When the (010) surface plane of La2RhCu2 (Cmcm) is calculated with RPBE, the nitrogen adsorption energy calculated with the RPBE functional is -0.32 eV.
When zinc aluminum telluride (I-42m) (carriers: holes) is calculated with DFT-HSE06, the HSE06 hole effective mass along the lightest direction is 0.48 m₀, the mh* in the heaviest direction (HSE06) is 0.71 m₀, the assured hole DOS mass mdh calculated with the HSE06 hybrid functional is 0.46 m₀, the hole Fermi surface complexity factor (HSE06) is 0.8, the assured valence-band Fermi surface complexity factor Nv*K* from HSE06 is 0.8 and the min[E_VB1(k) − E_VB2(k)] for the top two valence bands near the VBM (HSE06) is 0.09 eV.
When the (110) surface plane of LaCo2Si2 (P2_1/c) (treated as non-magnetic) is calculated with DFT-r2SCAN, the WF is 3.00 eV.
When Ca2CuAlO3S (P4/nmm) is calculated with DFT-r2SCAN, the formation energy per atom is -2.62 eV/atom.
We ran r2SCAN+rVV10 on CsLiBeGeP4 (I-4) and found that its average volume per atom is 22.7 A^3/atom.
We ran DFT-r2SCAN on KNaTiGeO5 (P1) and found that its formation energy per atom is -2.33 eV/atom.
When Sr2Ti2Sb2OF2 (I4/mmm) is calculated with DFT-r2SCAN, the density ρ is 5.31 g/cm3, the E_compound − E_competing phases is -49 meV per atom, the cohesive energy per atom is 5.00 eV/atom and the DOS at the Fermi level is 0.02 per eV per atom.
We ran HSEsol on AgCu11Cd6Ge5PoTe24 (P1) and found that its computed E_gap is 0.58 eV.
When GdScS3 (Pnma) is calculated with DFT-r2SCAN, the elastic shear modulus is 40 GPa and the Young's modulus (Y) is 102 GPa.
When NaNi2AlO6 (C2/m) is calculated with DFT-r2SCAN, the elastic shear modulus is 46 GPa and the Young's modulus (Y) is 116 GPa.
When Rb3Gd2ScO6 (C2/m) is calculated with r2SCAN+rVV10, the largest atomic magnetic moment is 6.86 μB, the magnetization is 0.00 T and the energy by which FM order is favored over the best competing order is -2 meV per magnetic atom.
We ran DFT-HSE06 on Hg3Si4O8 (R-3m) and found that its formation energy per atom is -2.30 eV/atom.
When magnesium hexafluorostannate (R-3) is calculated with DFT-HSE06, the computed E_gap is 7.80 eV.
We ran r2SCAN+U on La2Mo2O7 (Pnnm) and found that its magnetization M is 0.00 Bohr magnetons per atom.
We ran DFT-PBEsol on Ag2Cd2AlV3O12 (Cc) and found that its density ρ is 5.41 g/cm3 and its E_compound − E_competing phases is 32 meV per atom.
When Ba3SiTe5 (P4/ncc) is calculated with DFT-HSE06, the computed smallest valence-to-conduction band separation at the same k-point is 1.41 eV.
When the (100) surface plane of Pd3As2P4 (Pbca) is calculated with DFT-r2SCAN (remark: on (100), next to As), the r2SCAN energy of H2S fragments coadsorbed on neighboring sites is -1.39 eV.
When WAlB (I41/amd) is calculated with DFT-r2SCAN, the elastic shear modulus is 158 GPa and the Young's modulus (Y) is 389 GPa.
When Mg2PtO4 (P4_122) is calculated with DFT-r2SCAN, the average volume per atom is 11.1 A^3/atom.
When KLi2Sr4Si2Cl3 (R-3m) is calculated with HSEsol, the formation energy per atom is -1.26 eV/atom.
When PrCoGe2 (Cmcm) is calculated with DFT-r2SCAN (remark: 4f moments left out), the magnetization M is 0.00 Bohr magnetons per atom.
When ScHf3ZrC2N3 (Cmmm) is calculated with DFT-r2SCAN, the density ρ is 10.21 g/cm3, the E_compound − E_competing phases is 17 meV per atom, the cohesive energy per atom is 7.55 eV/atom and the DOS at the Fermi level is 0.20 per eV per atom.
We ran r2SCAN+rVV10 on Sr4As2S (I-42d) and found that its formation energy per atom is -1.68 eV/atom.
When Gd2MgSiO6 (P21/c) is calculated with DFT-HSE06, the computed smallest valence-to-conduction band separation at the same k-point is 7.07 eV.
When the (01-12) surface of MgSiF6 (R-3) is calculated with DFT-r2SCAN, the surface energy σ is 0.51 J/m².
We ran DFT-r2SCAN on Zr2NiRuSi2 (Pmc2_1) and found that its magnetization M is 0.00 Bohr magnetons per atom.
When NdB3C3 (Pm-3n) is calculated with DFT-r2SCAN, the bulk elastic modulus is 259 GPa.
We ran r2SCAN, with HSE06's ε∞ on Gd2O2(SeO4) (C2/c) and found that its static relative permittivity is 13.7.
When HfV4O12 (R3c) is calculated with DFT-HSE06, the average volume per atom is 16.5 A^3/atom.
We ran DFT-r2SCAN on Ti9C2O4 (P-3c1) and found that its formation energy per atom is -1.81 eV/atom.
When Al4HfCSe6 (F-43m) is calculated with DFT-r2SCAN, the density ρ is 4.32 g/cm3, the E_compound − E_competing phases is 95 meV per atom and the cohesive energy per atom is 4.55 eV/atom.
We ran DFT-HSE06 on ordered Ga0.5Al0.5N (Pna2_1) and found that its formation energy per atom is -1.03 eV/atom.